First-principles data

compound & symmetry & case & functional & remark & ΔE$_f$ [eV] \\
\hline
ordered Ge$_{0.6}$Si$_{0.4}$ & I4$_1$/amd, tetragonal & point defect V$_{Ge}^{×}$ (next to 2 Ge and 2 Si), supercell size: 30 atoms, chemical potential limit: Si-rich & PBEsol & doubtful: a label or description may not fit the structure that was computed & 2.65 \\
HgZn5S4Se2 & P1 & neutral Hg-on-S antisite (site 1 of 4), 24-atom cell, from the pure elements & LDA & doubtful: it includes the strain energy of another functional's geometry & 4.00 \\
Sr$_2$PtZn$_3$Ga$_4$ & P-4m2, tetragonal & point defect V$_{Sr}^{×}$, vs. pure elements, 30 atoms/cell & r2SCAN+SOC & - & 3.37 \\
Ba$_2$AgAuAs$_2$ & P-6m2, hexagonal & point defect V$_{Ba}^{×}$, vs. pure elements, 24 atoms/cell & LDA & doubtful: it includes the strain energy of another functional's geometry & 4.47 \\
HfNiCuIn & P-3m1, trigonal & point defect Cu$_{Ni}^{×}$, vs. pure elements, 32 atoms/cell & r2SCAN+rVV10 & - & 0.39 \\
K$_2$As$_3$ & Fmmm, orthorhombic & point defect V$_{K}^{×}$ (10-fold site), supercell size: 30 atoms, chemical potential limit: K-rich & HSE06 & doubtful: it includes the strain energy of another functional's geometry & 2.07 \\
Cd$_5$Zn$_2$STe$_6$ & P1, triclinic & point defect V$_{Cd}^{×}$ (site 4 of 5), vs. pure elements, 28 atoms/cell & SG4 & doubtful: it includes the strain energy of another functional's geometry & 2.53 \\
Ni$_6$In$_2$C & Fm-3m, cubic & point defect V$_{In}^{×}$, vs. pure elements, 36 atoms/cell & LDA & doubtful: it includes the strain energy of another functional's geometry & 2.69 \\